NiIr2O6 (P42/mnm)
functional: PBEsol
remark: without LO-TO splitting
highest Γ-point phonon frequency: 765 cm^-1

Ca2Al2O5 (Ima2), Be substituting for Al (4-fold site), 1 in 8
functional: DD-r2SCANH
theoretical widest DOS gap near the Fermi level EF: 6.059 eV
theoretical gap between the highest occupied and lowest unoccupied levels: 0.000 eV

Mg6PtAg2 (P-3m1)
functional: HISS
theoretical VBM–CBM gap: 0.00 eV

Al4Co3Mn (P4/mmm), (110)-oriented surface, 8.0 Å film
functional: WC
theoretical VBM–CBM gap: 0.00 eV

NiMg2O3 (P-3m1), (11-20)-oriented surface, 7.5 Å film
functional: PBEsol+DMFT
max. long-lived d moment (PM state): 1.903 μB
maximum equal-time d-shell moment: 1.930 μB

SnBa5S6 (C2/m), neutral interstitial Ar atom, 36-atom cell
functional: HSE06
theoretical widest DOS gap near the Fermi level EF: 2.476 eV
theoretical gap between the highest occupied and lowest unoccupied levels: 2.476 eV

ScMnRuSi2 (I-4m2)
functional: r²SCAN
stiffness matrix element C13: 103.5 GPa
stiffness matrix element C33: 267.3 GPa
stiffness matrix element C44: 82.00 GPa
largest local magnetic moment (spin contribution): 3.053 μB
Poisson's ratio (Voigt–Reuss–Hill average): 0.284
vL (polycrystal): 6.774 km s⁻¹

cubic magnesium dioxide, Sb-on-Mg substitution, 1 in 16
functional: OFR2
remark: doubtful: it includes the strain energy of another functional's geometry
energy of substitution: 6.60 eV